Simulation summary

* vacancy on the Si site near the SiO<sub>2</sub>-on-4H-SiC(1-100) interface, 3.7 Å inside the 4H-SiC as measured from interface 1, site with 4 bonds to C: TASK (remark: one site in one model; the defect moves or rebonds away from this site; the same calculation in HSE06 missed its lab check) transition level above valence band of 4H-SiC (+2/+1) 0.95 eV, transition level above valence band of 4H-SiC (+1/0) 1.80 eV, transition level above valence band of 4H-SiC (0/-1) 0.84 eV